Simulation summary

r2SCAN predicts that a substitutional yttrium impurity at the sodium site in cubic NaTh3 (Pm-3m) (1 of 8 replaced) has a N(E) within ~0.4 eV of E_F of 1.398 states/eV per atom.
r2SCAN predicts that Ga substituting for Co in costibite CoSbS (Pmn21) (1 in 8) (remark: doubtful: the average over energy may be far from the value at the Fermi level itself, and can even change the other way) has a N(E) within ~0.4 eV of E_F of 0.195 states/eV per atom.
LDA (VWN) predicts that a substitutional chlorine impurity at the selenium site (site 1 of 3) in trigonal HfSnSe3Te (P3m1) (doped with 16.7% chlorine) has a N(E) within ~0.4 eV of E_F of 0.293 states/eV per atom.
PBEsol predicts that a substitutional phosphorus impurity at the nitrogen site (site 2 of 2) in δ-molybdenum mononitride (P63mc) (1 of 16 replaced) has a N(E) within ~0.4 eV of E_F of 0.443 states/eV per atom.
LAK predicts that a substitutional lithium impurity at the silver site (next to 4 Ag and 8 In) in tetragonal Ag3In2Sn (P4/mmm) (doped with 16.7% lithium) has a N(E) within ~0.4 eV of E_F of 0.303 states/eV per atom.
r2SCAN gives trigonal Ga5AlN5P (P3m1) a N(E) within ~0.4 eV of E_F of 0.040 states/eV per atom.
r2SCAN predicts that a neutral germanium antisite on the tin site (next to 4 Ge) in rhombohedral ordered Sn0.25Ge0.625Si0.125 (R3m) (supercell of 32 atoms) has a N(E) within ~0.4 eV of E_F of 0.052 states/eV per atom.
PBE gives hexagonal Nb3CN2 (P-6m2) a N(E) within ~0.4 eV of E_F of 0.398 states/eV per atom.
SCAN predicts that a neutral tungsten antisite on the zirconium site in cubic Laves phase ZrW2 (supercell of 24 atoms) has a N(E) within ~0.4 eV of E_F of 0.472 states/eV per atom.
vdW-DF-C09 predicts that a substitutional iron impurity at the nickel site in MnP-type nickel monosilicide (Pnma) (doped with 25% iron) has a N(E) within ~0.4 eV of E_F of 0.322 states/eV per atom, a spin polarization near the Fermi level of 4.88 %, a total spin magnetic moment of the cell of 0.447 μB and a largest atomic spin magnetic moment of 0.497 μB.
PBEsol predicts that rhombohedral Hf2CN (R-3m) has a N(E) within ~0.4 eV of E_F of 0.233 states/eV per atom.
rev-vdW-DF2 gives a substitutional copper impurity at the lead site in rhombohedral PbNi3SnS2 (R-3m) (1 of 4 replaced) (remark: doubtful) a N(E) within ~0.4 eV of E_F of 0.524 states/eV per atom.